First-principles data

Compound & Case & Method & Remark & ¹¹⁵In nuclear quadrupole coupling constant (C_Q) [MHz] & Quadrupole asymmetry parameter η \\
\hline
amorphous indium gallium zinc oxide with an atomic ratio of In:Ga:Zn = 2:3:1 & In atom (bonded to 6 O; to 5 O without the defect; 3.83 Å from the defect) at an O vacancy (charge +2; the missing O was bonded to 1 In and 2 Ga; nearest metals In at 2.0 Å, Ga at 2.3 Å, Ga at 2.5 Å, Ga at 3.5 Å and Ga at 3.7 Å) & r2SCAN & such values missed their lab check, which had only other elements; a learned potential made the glass; includes a lasting rearrangement of the glass & -221 & 0.75 \\